compound, symmetry, case, method, strain normal to the (0001) plane [%]
rhombohedral Y2Sc5N7, R-3m, biaxially strained by -1.5% in the (0001) plane, DFT-r2SCAN, 0.660
trigonal HfSeS, P-3m1, biaxially strained by -4.5% in the (0001) plane, PBE+D3(BJ), 1.655
trigonal LuF3, P-3m1, biaxially strained by +1.2% in the (0001) plane, DFT-PBE, -0.169
hexagonal HfSiC2, P6_3mc, biaxially strained by -0.8% in the (0001) plane, DFT-PBE, 0.415
rhombohedral In6GaAs7, R3m, biaxially strained by +0.5% in the (0001) plane, DFT-PBE, -0.290
trigonal Mo2STe3, P3m1, biaxially strained by -1% in the (0001) plane, rev-vdW-DF2, 0.482
rhombohedral Zr2Ti4NbN7, R-3m, biaxially strained by +1% in the (0001) plane, DFT-PBE, -0.808
rhombohedral Zr4VC5, R-3m, biaxially strained by -0.75% in the (0001) plane, DFT-PBEsol, 0.460
In6GaTe6Se, R3m, +1% biaxial strain in the (0001) plane, DFT-PBEsol, -1.189
ScSnGeSbSe5, P3m1, +1% biaxial strain in the (0001) plane, rVV10, -0.839
trigonal WMo2ReS8, P3m1, biaxially strained by +2.25% in the (0001) plane, PBE+D3(BJ), -0.899
hexagonal CaGa2, P6_3/mmc, biaxially strained by +1% in the (0001) plane, DFT-r2SCAN, -0.754
trigonal Na2CoNiO4, P-3m1, biaxially strained by +1.6% in the (0001) plane, DFT-PBEsol, -1.027
quartz-type BPO4, -, biaxially strained by +1% in the (0001) plane, DFT-PBEsol, -0.388
trigonal WMoSTe3, P3m1, biaxially strained by +2% in the (0001) plane, rev-vdW-DF2, -0.977
trigonal GaAl3N4, P3m1, biaxially strained by +1.5% in the (0001) plane, DFT-PBEsol, -0.851